First-principles data

| formula | case | functional | remark | O Bader charge (ground state) [e] | QTAIM charge of O in the presence of the core hole, including the hole's charge [e] | ΔN_Bader of the adsorbate (core-hole state minus ground state, overestimates charge transfer) |
|---|---|---|---|---|---|---|
| silylated SiO2 (α-cristobalite, (101) face) with 2.4 –OSi(CH₃)₃ and 2.4 residual OH per nm² | O atom (in a molecule with no bond to the surface; bonded to H and C; accepting an H bond from O, donating an H bond to O) of intact adsorbed MeOH, coverage 0.61 per nm² | r²SCAN on r²SCAN+rVV10 geometries | one of several forms of this termination | -1.22 | -0.74 | 0.13 |
| hydroxylated (-111) surface of monoclinic HfO2 with 2.3 terminal and 2.3 bridging OH groups per nm² | O atom (in Br2HHfO; bonded to H and Hf) of the adsorbed product of the step O-HfBr3* + H2O → O-HfBr2(OH)* + HBr (earlier: HfBr4 binds at O-H and loses Br as HBr), coverage 0.76 per nm² | r²SCAN on r²SCAN+rVV10 geometries | the product may have lower forms | -1.28 | -0.77 | 0.26 |